Computed values

1. tetragonal BaMg4Sn2 in P42/mnm: r2SCAN meta-GGA permittivity at 633 nm (ε1) 1.3, permittivity at 633 nm (ε2) 26